First-principles data

CdB2ZrS3O3 (P1)
functional: HISS
aggregate shear-wave velocity VS: 2.508 km/s
elastic Debye temperature θD: 319.7 K